formula, space group, case, theory, remark, result
KSnFI2, "P21/m, no. 11", ε_biax = +1.5% in the (001) plane, SevenNet-l3i5+D3(BJ) (machine-learned potential), doubtful: it relaxed to a cell whose proportions differ from the given one's by over 8%, energy difference ΔE with respect to the unstrained lattice 0.799 meV per atom; average in-plane stress (tensile positive) 0.259 GPa
Al4PAs2Sb, R3m, +3% uniaxial strain along [0001], PET-MAD-S 1.6 (machine-learned potential), -, energy difference ΔE with respect to the unstrained lattice 7.747 meV per atom; uniaxial tensile stress (negative in compression) 3.511 GPa
AlB2P3, P3m1, -1.5% uniaxial strain along [0001], DFT (PBEsol), -, energy difference ΔE with respect to the unstrained lattice 3.132 meV per atom; uniaxial tensile stress (negative in compression) -4.699 GPa
Ni3In2Ge, "P6/mmm, no. 191", ε_biax = -0.8% in the (11-20) plane, PET-MAD-S 1.6 (machine-learned potential), -, energy difference ΔE with respect to the unstrained lattice 1.206 meV per atom; average in-plane stress (tensile positive) -1.514 GPa
fluorite-type SrCl2, -, ε_biax = -4.5% in the (001) plane, optB88-vdW, -, energy difference ΔE with respect to the unstrained lattice 31.97 meV per atom; average in-plane stress (tensile positive) -4.241 GPa
MgLi2SiTe4, "I-42m, no. 121", uniaxial [100] strain of -1%, r2SCAN meta-GGA, -, energy difference ΔE with respect to the unstrained lattice 0.215 meV per atom; uniaxial tensile stress (negative in compression) -0.223 GPa
wurtzite CdS, -, uniaxial [1-100] strain of -1%, DFT (PBEsol), -, energy difference ΔE with respect to the unstrained lattice 0.445 meV per atom; uniaxial tensile stress (negative in compression) -0.487 GPa
pyrochlore-type Sc2Si2O7, -, ε_biax = -1% in the (111) plane, DFT (PBEsol), -, energy difference ΔE with respect to the unstrained lattice 2.836 meV per atom; average in-plane stress (tensile positive) -5.079 GPa
K2Cd2OSe2, C2/m, -3% biaxial strain in the (010) plane, DFT (PBEsol), -, energy difference ΔE with respect to the unstrained lattice 7.584 meV per atom; average in-plane stress (tensile positive) -1.686 GPa
BaTiF6, R-3m, -1.2% uniaxial strain along [11-20], DFT (PBEsol), -, energy difference ΔE with respect to the unstrained lattice 0.465 meV per atom; uniaxial tensile stress (negative in compression) -0.888 GPa
wurtzite InP, P63mc, "+1.5% uniaxial strain along [1-100], other dimensions held", r2SCAN meta-GGA, -, energy difference ΔE with respect to the unstrained lattice 2.109 meV per atom; uniaxial tensile stress (negative in compression) 1.745 GPa
ordered In0.8Al0.2N, "Imm2, no. 44", uniaxial [010] strain of +2.4%, r2SCAN meta-GGA, -, energy difference ΔE with respect to the unstrained lattice 4.494 meV per atom; uniaxial tensile stress (negative in compression) 4.124 GPa